Simulation summary

With a collision-limit estimate on CCSD(T)//PBE0-D3(BJ), we obtain for the gas-phase reaction Si(OH)2 → Si(OH) + OH (remark: not checked against measurements) a log10 of an upper bound on the high-pressure rate constant in s⁻¹ (200 °C) of -39.7, a log10 of an upper bound on the high-pressure rate constant in s⁻¹ (300 °C) of -29.7 and a log10 of an upper bound on the high-pressure rate constant in s⁻¹ (400 °C) of -22.7.
Calculations on dissociative ionization of gaseous AuCl(CO) into Au(CO) + Cl⁺ + 2 e⁻ by electron impact with B2GP-PLYP-D3(BJ)//ωB97X-D3(BJ) (remark: not checked against measurements) yield a thermochemical threshold energy at 0 K of 17.52 eV.
With HSE06 on r²SCAN geometries, we obtain for substitutional Fe on the Si site at the interstitial-type Frank partial dislocation in Si (space group Fd$\bar{3}$m) (Burgers vector 1/3⟨111⟩, line along ⟨110⟩, fault plane (111), core structure: 5/7 ring, with every atom fourfold, one defect per 15.4 Å of line) (remark: the same calculation in r2SCAN missed its lab check) a binding energy to the dislocation (positive if they attract, Fermi level at mid-gap, charge 0 at the core and -1 in the bulk) of 1.44 eV and a binding energy to the dislocation (positive if they attract, charge 0) of 1.62 eV.
Calculations on the V$_\text{O}$ defect in bixbyite In$_2$O$_3$ (lowest formation energy configuration for each q) with r2SCAN (remark: not checked against measurements) yield a lowest principal value of the elastic dipole (positive if it expands the crystal) (charge +2, Fermi level at the valence band top) of 2.4 eV, a middle principal value of the elastic dipole (positive if it expands the crystal) (charge +2, Fermi level at the valence band top) of 4.6 eV and a highest principal value of the elastic dipole (positive if it expands the crystal) (charge +2, Fermi level at the valence band top) of 6.2 eV.